compound; symmetry; method; remark; result
Mg₂HgSe₃; Cc; r²SCAN+rVV10 and r²SCAN; signs depend on the cell's orientation; "piezoelectric tensor component e31 0.16 C m⁻²; piezoelectric tensor component e32 0.15 C m⁻²; piezoelectric tensor component e33 -0.29 C m⁻²; piezoelectric tensor component e35 0.01 C m⁻²"
Nb3TeI7; P3m1; r²SCAN+rVV10 and r²SCAN; signs depend on the cell's orientation; "piezoelectric tensor component e15 0.03 C m⁻²; piezoelectric tensor component e22 0.13 C m⁻²; piezoelectric tensor component e31 -0.02 C m⁻²; piezoelectric tensor component e33 0.25 C m⁻²"
ullmannite-type BiIrSe; -; r2SCAN; signs depend on the cell's orientation; piezoelectric tensor component e14 -0.10 C m⁻²
Cu₂ZnSnSeS₃; P1; r2SCAN; signs depend on the cell's orientation; "piezoelectric tensor component e31 -0.04 C m⁻²; piezoelectric tensor component e32 0.01 C m⁻²; piezoelectric tensor component e33 -0.01 C m⁻²; piezoelectric tensor component e34 0.00 C m⁻²; piezoelectric tensor component e35 0.00 C m⁻²; piezoelectric tensor component e36 0.16 C m⁻²"
CaLaFeMoO₆; Pc; r²SCAN+U and HSE06; signs depend on the cell's orientation; "piezoelectric tensor component e11 0.24 C m⁻²; piezoelectric tensor component e12 -0.32 C m⁻²; piezoelectric tensor component e13 -0.09 C m⁻²; piezoelectric tensor component e15 -0.14 C m⁻²; piezoelectric tensor component e24 0.07 C m⁻²; piezoelectric tensor component e26 -0.06 C m⁻²"
Ba₃Fe₂PtO₉; P6₃mc; PBEsol+U; signs depend on the cell's orientation; "piezoelectric tensor component e15 0.47 C m⁻²; piezoelectric tensor component e31 0.41 C m⁻²; piezoelectric tensor component e33 0.59 C m⁻²"
FeN; F4̄3m; PBEsol+U; signs depend on the cell's orientation; piezoelectric tensor component e14 -0.49 C m⁻²
Ba2MoO5; P1; r2SCAN; signs depend on the cell's orientation; "piezoelectric tensor component e21 0.00 C m⁻²; piezoelectric tensor component e22 0.00 C m⁻²; piezoelectric tensor component e23 0.00 C m⁻²; piezoelectric tensor component e24 0.00 C m⁻²; piezoelectric tensor component e25 0.04 C m⁻²; piezoelectric tensor component e26 -0.09 C m⁻²"
Cd₃Te₂S; P3m1; r²SCAN+rVV10 and r²SCAN; signs depend on the cell's orientation; "piezoelectric tensor component e15 0.07 C m⁻²; piezoelectric tensor component e22 0.09 C m⁻²; piezoelectric tensor component e31 0.02 C m⁻²; piezoelectric tensor component e33 -0.24 C m⁻²"
BiO₂; Pmc2₁; r2SCAN; signs depend on the cell's orientation; "piezoelectric tensor component e15 -0.12 C m⁻²; piezoelectric tensor component e24 0.17 C m⁻²; piezoelectric tensor component e31 -0.29 C m⁻²; piezoelectric tensor component e32 0.17 C m⁻²; piezoelectric tensor component e33 -0.29 C m⁻²"
Ba₃ThSe₇; Imm2; r²SCAN+rVV10 and r²SCAN; signs depend on the cell's orientation; "piezoelectric tensor component e15 0.34 C m⁻²; piezoelectric tensor component e24 0.18 C m⁻²; piezoelectric tensor component e31 0.21 C m⁻²; piezoelectric tensor component e32 0.05 C m⁻²; piezoelectric tensor component e33 -0.14 C m⁻²"
KCoPO4·H2O; Pc; r²SCAN+U and HSE06; signs depend on the cell's orientation; "piezoelectric tensor component e31 0.17 C m⁻²; piezoelectric tensor component e32 -0.04 C m⁻²; piezoelectric tensor component e33 -0.16 C m⁻²; piezoelectric tensor component e35 -0.01 C m⁻²"
ordered Mg₀.₅Cd₀.₅SnAs₂; I4̄; r²SCAN+rVV10 and r²SCAN; signs depend on the cell's orientation; "piezoelectric tensor component e14 -0.07 C m⁻²; piezoelectric tensor component e15 0.03 C m⁻²; piezoelectric tensor component e31 0.02 C m⁻²; piezoelectric tensor component e36 -0.01 C m⁻²"
Ag₂PbGeS₄; Ama2; r2SCAN; signs depend on the cell's orientation; "piezoelectric tensor component e15 1.35 C m⁻²; piezoelectric tensor component e24 0.43 C m⁻²; piezoelectric tensor component e31 0.77 C m⁻²; piezoelectric tensor component e32 1.32 C m⁻²; piezoelectric tensor component e33 1.44 C m⁻²"
orthorhombic GeS2; Fdd2; r²SCAN+rVV10 and r²SCAN; signs depend on the cell's orientation; "piezoelectric tensor component e15 -0.03 C m⁻²; piezoelectric tensor component e24 -0.07 C m⁻²; piezoelectric tensor component e31 -0.13 C m⁻²; piezoelectric tensor component e32 0.04 C m⁻²; piezoelectric tensor component e33 -0.07 C m⁻²"
BaMgF4; Cmc21; r2SCAN; signs depend on the cell's orientation; "piezoelectric tensor component e15 0.02 C m⁻²; piezoelectric tensor component e24 0.55 C m⁻²; piezoelectric tensor component e31 -0.01 C m⁻²; piezoelectric tensor component e32 -0.26 C m⁻²; piezoelectric tensor component e33 -0.66 C m⁻²"
EuAl₃(BO₃)₄; C2; r²SCAN and HSE06; signs depend on the cell's orientation; "piezoelectric tensor component e34 -0.41 C m⁻²; piezoelectric tensor component e36 0.23 C m⁻²"
Ag4HgGe2S7; Cc; r2SCAN; signs depend on the cell's orientation; "piezoelectric tensor component e11 0.00 C m⁻²; piezoelectric tensor component e12 -0.25 C m⁻²; piezoelectric tensor component e13 0.16 C m⁻²; piezoelectric tensor component e15 0.20 C m⁻²; piezoelectric tensor component e24 -0.19 C m⁻²; piezoelectric tensor component e26 -0.31 C m⁻²"
MgS; R3m; r2SCAN; signs depend on the cell's orientation; "piezoelectric tensor component e15 -0.19 C m⁻²; piezoelectric tensor component e22 0.05 C m⁻²; piezoelectric tensor component e31 -0.24 C m⁻²; piezoelectric tensor component e33 0.55 C m⁻²"
Pr(HCO₂)₃; R3m; r2SCAN; signs depend on the cell's orientation; "piezoelectric tensor component e15 -0.17 C m⁻²; piezoelectric tensor component e22 0.20 C m⁻²; piezoelectric tensor component e31 -0.09 C m⁻²; piezoelectric tensor component e33 -0.36 C m⁻²"
Mg₂CdO₃; Cc; r2SCAN; signs depend on the cell's orientation; "piezoelectric tensor component e31 0.41 C m⁻²; piezoelectric tensor component e32 0.46 C m⁻²; piezoelectric tensor component e33 -0.92 C m⁻²; piezoelectric tensor component e35 -0.03 C m⁻²"
TlVO₂(SO₄)·3H₂O; P2₁; r2SCAN; signs depend on the cell's orientation; "piezoelectric tensor component e34 -0.02 C m⁻²; piezoelectric tensor component e36 0.13 C m⁻²"
LaYCu2O2S2; P4mm; r2SCAN; signs depend on the cell's orientation; "piezoelectric tensor component e15 -1.03 C m⁻²; piezoelectric tensor component e31 -0.39 C m⁻²; piezoelectric tensor component e33 -0.02 C m⁻²"
chalcopyrite In₀.₅Ga₀.₅P; -; r2SCAN; signs depend on the cell's orientation; "piezoelectric tensor component e14 -0.04 C m⁻²; piezoelectric tensor component e36 -0.05 C m⁻²"